Computed values

GGA-PBEsol gives the step along [-12-10] on the (10-10) surface of Co [P63/mmc] (unreconstructed, one layer high) (remark: not checked against measurements; not resolved from the numerical error) an inverse-square step repulsion constant A (A/w² contribution to the step energy per length at separation w) of 38 meV Å.
DD-r2SCAN gives C on O's site next to interstitial K in α-quartz SiO2 [P3221] (net spin 2 μB at charge +1 and 1 μB at charge 0, in a metastable form at charge +1) (remark: one vibration describes it poorly; the carrier changes its orbital on the way; such barriers missed their lab check, and real ones can be far lower) a non-radiative electron-capture barrier by Marcus theory, starting from charge state +1 of 2.43 eV and a Marcus barrier for valence-band hole capture by the 0 charge state of 0.57 eV.
r2SCAN ΔSCF on r2SCAN+rVV10 geometries predicts that an N atom (bonded to 3 F, and to Ti of the surface) of intact adsorbed NF3 on bare TiO$_2$ anatase (101) surface (coverage 0.86 × 10¹⁴ cm⁻²) (remark: not checked against measurements; at best metastable, as a reacted form is lower) has a N 1s binding-energy shift excluding final-state relaxation, relative to N coordinated to 3 F in gaseous NF$_3$ of 0.99 eV.
rev-vdW-DF2 predicts that the band of the O-H stretch of hydrogen-bonded OH bonded to two Al (one mode per cell) at the reacting site after the step O-SiMe3* + Al2Me6 → O-Al2Me5* + SiMe4 (earlier: SiMe3(NMe2) binds at O-H and loses NMe2 as HNMe2) on hydroxyl-terminated α-Al$_2$O$_3$(0001) (15.3 μ-OH/nm²) (1.4 nm² per periodic cell) (remark: not checked against measurements; the product may have lower forms) has a surface-normal component of the infrared intensity per cell of 180 km/mol.
HISS predicts that amorphous indium gallium zinc oxide (In:Ga:Zn = 2:1:2 in atomic ratio) with interstitial oxygen (at a site where it rests at charge 0 as a peroxide ion, with O bonded to Zn at 1.99 Å, Zn at 2.05 Å, and O bonded to Ga at 2.10 Å, In at 2.24 Å, Zn at 2.25 Å, Fermi level at the conduction band minimum, against ½O2) (remark: a learned potential made the glass; not checked against measurements, and a related check on crystals missed; one site in one model) has a formation energy of the defect in the -2 charge state of -1.76 eV.
HSE06 on r2SCAN geometries predicts that the 102 O atoms in a-InZnO (In:Zn = 5:1) (pristine, quenched model 5) (remark: such values missed their lab check; a learned potential made the glass) has an average absolute nuclear quadrupole coupling constant C_Q of ¹⁷O across all sites of 3.09 MHz, a mean absolute ¹⁷O quadrupolar coupling constant C_Q over the 28 sites coordinated by 3 metal atoms of 4.74 MHz and a mean absolute ¹⁷O quadrupolar coupling constant C_Q over the 73 sites coordinated by 4 metal atoms of 2.48 MHz.
RPBE//r2SCAN+rVV10 predicts that the reaction O-In(acac)2* + H2O → O-In(OH)(acac)* + Hacac (co-reactant's ligand exchange; following O-H* + In(acac)3 → O-In(acac)2* + Hacac; the grafted In is bonded to one O and one OH of the surface) on hydroxylated rutile SnO2(110), with 4.7 terminal OH and 4.7 bridging OH per nm² (1.29 nm² cell) (remark: r2SCAN+rVV10 missed its lab check on barriers; a higher saddle may lie on the way; sensitive to the slab's thickness) has an energy barrier measured from the adsorbed state of 0.74 eV and an E$_{TS}$ − E(separated reactants) of 0.47 eV.
HSE06 hybrid DFT predicts that a P$_{Si}$-V$_{Si}$ pair in zircon-type HfSiO$_4$ (charge 0, spin 1/2, about C1 symmetry, nucleus: O with 2 Hf at 1.94 to 1.97 Å, 2.5 Å from the atom with the most spin) has a ¹⁷O hyperfine coupling (A$_{xx}$ + A$_{yy}$ + A$_{zz}$)/3 of -18.0 MHz, a ¹⁷O dipolar hyperfine coupling T (A∥ = a$_{iso}$ + 2T) of -5.40 MHz, a spin density integrated over the atom's Voronoi cell of 0.030 electrons, a s-projected spin magnetization within the atom's PAW sphere of 0.002 electrons and a site-projected net spin of p character (PAW sphere) of 0.026 electrons.